ωB97M-V//ωB97X-D3(BJ) predicts that the gas-phase dissociation Hmmp⁺ → CH3OCH2C(CH3)2 + OH⁺ (parent molecule: 1-methoxy-2-methyl-2-propanol) (remark: not checked against measurements) has a dissociation energy at 0 K of 8.38 eV.
ωB97M-V//ωB97X-D3(BJ) predicts that the gas-phase dissociation SiBr(OMe)3⁻ → Si(OMe)3 + Br⁻ (remark: not checked against measurements; the ion is at best metastable) has a dissociation energy at 0 K of 0.72 eV.
ωB97M-V//ωB97X-D3(BJ) gives the gas-phase dissociation ReMe4⁻ → ReMe3 + CH3⁻ (remark: not checked against measurements) a dissociation energy at 0 K of 3.39 eV.
ωB97M-V//ωB97X-D3(BJ) predicts that the gas-phase dissociation AlMe2(NMe2)⁻ → AlMe(NMe2)⁻ + CH3 (remark: not checked against measurements; the ion is at best metastable) has a dissociation energy at 0 K of 2.30 eV.